Computed values

rhombohedral ZnIn2SnO6 (space group #146) by r2SCAN+rVV10 => net magnetic moment 0.00 μB/atom
orthorhombic CuTa2S4 (space group #26) by r2SCAN => net magnetic moment 0.00 μB/atom
Y2Ge3 (space group Immm) by r2SCAN => net magnetic moment 0.00 μB/atom
hexagonal Zr4SiC2 (space group #194) by r2SCAN => net magnetic moment 0.00 μB/atom
orthorhombic CuSe2 by r2SCAN => net magnetic moment 0.00 μB/atom
monoclinic GeP (space group #12) by r2SCAN+rVV10 => net magnetic moment 0.00 μB/atom
orthorhombic ordered In0.5Ga0.5O (space group #46) by r2SCAN => net magnetic moment 0.00 μB/atom
orthorhombic HgInPSe (space group #31) by r2SCAN+rVV10 => net magnetic moment 0.00 μB/atom